Calculated properties

Crystal & Case & Theory & Remark & ⟨d⟩ of the stretching bonds [Å] \\
\hline
α-cristobalite SiO$_2$(101) with a single-silanol density of 4.9 nm⁻² & band of the O-H stretch of OH bonded to Hf and Si (one mode per cell) at the reacting site after the step Hf-O-H* + SiMe3(NMe2) → Hf-O-SiMe3* + HNMe2 (earlier: HfCl4 binds at O-H and loses Cl as HCl, then H2O replaces the grafted group's Cl with OH, releasing HCl (three times)), in-plane cell area of 1.6 nm² & DFT (PBEsol) & another conformer than in r2SCAN+rVV10; the product may have lower forms & 0.982 \\